Calculated properties

r²SCAN run on YThPd2 in Amm2 finished: average Bader charge of Y = 1.67 e, average Bader charge of Th = 1.55 e, average Bader charge of Pd = -1.61 e
r²SCAN run on Ni12Pd2Ge7 in P-6 finished: average Bader charge of Ni = -0.05 e, average Bader charge of Pd = -0.19 e, average Bader charge of Ge = 0.14 e
r2SCAN+U run on SrLa2Mn2O7 in I4/mmm finished: average Bader charge of Sr = 1.64 e, average Bader charge of La = 2.10 e, average Bader charge of Mn = 1.78 e, average Bader charge of O = -1.34 e
r²SCAN run on η-W4Fe2C finished: average Bader charge of W = 0.52 e, average Bader charge of Fe = -0.13 e, average Bader charge of C = -1.80 e
r2SCAN+rVV10 run on Li3Sr2YbBiSb2 in Amm2 finished: average Bader charge of Li = 0.86 e, average Bader charge of Sr = 1.35 e, average Bader charge of Yb = 1.31 e, average Bader charge of Bi = -2.29 e, average Bader charge of Sb = -2.16 e
r²SCAN run on Ba5Si3F in I4/mcm finished: average Bader charge of Ba = 1.20 e, average Bader charge of Si = -1.70 e, average Bader charge of F = -0.89 e
r²SCAN run on Nb3Au in P4/mmm finished: average Bader charge of Nb = 0.45 e, average Bader charge of Au = -1.34 e
r²SCAN run on Hf3Ru in Immm finished: average Bader charge of Hf = 0.72 e, average Bader charge of Ru = -2.15 e
r2SCAN+rVV10 run on Sn4SbTe7 in P-3m1 finished: average Bader charge of Sn = 0.70 e, average Bader charge of Sb = 0.58 e, average Bader charge of Te = -0.48 e
r²SCAN run on Ra2Si5N8 in Pmn21 finished: average Bader charge of Ra = 1.51 e, average Bader charge of Si = 3.16 e, average Bader charge of N = -2.36 e
r²SCAN run on Mg4Ag5Ga2 in P2/m finished: average Bader charge of Mg = 1.55 e, average Bader charge of Ag = -0.92 e, average Bader charge of Ga = -0.81 e
r²SCAN run on Li2Mg3Si2 in R3m finished: average Bader charge of Li = 0.85 e, average Bader charge of Mg = 1.52 e, average Bader charge of Si = -3.14 e
r²SCAN run on La3Ni2Si7 in Cmmm finished: average Bader charge of La = 1.40 e, average Bader charge of Ni = -0.70 e, average Bader charge of Si = -0.40 e
r²SCAN run on Nb8C3N2 in C2/m finished: average Bader charge of Nb = 1.14 e, average Bader charge of C = -1.87 e, average Bader charge of N = -1.75 e
r²SCAN run on Ca2Zn in C2/m finished: average Bader charge of Ca = 1.04 e, average Bader charge of Zn = -2.08 e
r²SCAN run on La6AmO12 in R-3 finished: average Bader charge of La = 2.14 e, average Bader charge of Am = 2.51 e, average Bader charge of O = -1.28 e
r²SCAN run on MgNi6Al8 in R-3 finished: average Bader charge of Mg = 1.57 e, average Bader charge of Ni = -2.51 e, average Bader charge of Al = 1.68 e
r²SCAN run on TiNi12Sn3 in P4/mmm finished: average Bader charge of Ti = 1.46 e, average Bader charge of Ni = -0.26 e, average Bader charge of Sn = 0.57 e
r²SCAN run on Sc3InB4 in Pmmm finished: average Bader charge of Sc = 1.53 e, average Bader charge of In = -0.79 e, average Bader charge of B = -0.95 e
r²SCAN run on SrIr3Cu2 in P6/mmm finished: average Bader charge of Sr = 1.42 e, average Bader charge of Ir = -0.57 e, average Bader charge of Cu = 0.14 e
r2SCAN+rVV10 run on cubic molybdenum(VI) fluoride in Im-3m finished: average Bader charge of Mo = 3.25 e, average Bader charge of F = -0.54 e
r2SCAN+U run on MgFe4(PO4)4 in P-1 finished: average Bader charge of Mg = 1.78 e, average Bader charge of Fe = 1.77 e, average Bader charge of P = 3.86 e, average Bader charge of O = -1.52 e
r²SCAN run on rutile-type PdF2 in P42/mnm finished: average Bader charge of Pd = 1.33 e, average Bader charge of F = -0.67 e
r²SCAN run on SrIr2Zn5 in Immm finished: average Bader charge of Sr = 1.43 e, average Bader charge of Ir = -1.35 e, average Bader charge of Zn = 0.25 e
r²SCAN run on BaLaAg4 in Pmmm finished: average Bader charge of Ba = 1.23 e, average Bader charge of La = 1.52 e, average Bader charge of Ag = -0.69 e
r²SCAN run on Sc5As4S in Immm finished: average Bader charge of Sc = 1.68 e, average Bader charge of As = -1.72 e, average Bader charge of S = -1.49 e
r2SCAN+rVV10 run on Eu2AtBr3 in P63mc finished: average Bader charge of Eu = 1.51 e, average Bader charge of At = -0.69 e, average Bader charge of Br = -0.77 e
r²SCAN run on TiNi2Ga2 in Pmmn finished: average Bader charge of Ti = 1.41 e, average Bader charge of Ni = -0.79 e, average Bader charge of Ga = 0.09 e
r²SCAN run on Sb2O2(Se2O5)(SeO3)2 in Pc finished: average Bader charge of Sb = 3.17 e, average Bader charge of Se = 2.17 e, average Bader charge of O = -1.15 e
r2SCAN+rVV10 run on SrAgNpTe3 in P21/m finished: average Bader charge of Ag = 0.03 e, average Bader charge of Sr = 1.50 e, average Bader charge of Np = 1.65 e, average Bader charge of Te = -1.06 e
r²SCAN run on Zr3Bi in P4/mmm finished: average Bader charge of Zr = 0.51 e, average Bader charge of Bi = -1.52 e
r2SCAN+rVV10 run on C8H9NO6 in P-1 finished: average Bader charge of C = 0.72 e, average Bader charge of H = 0.34 e, average Bader charge of O = -1.24 e, average Bader charge of N = -1.37 e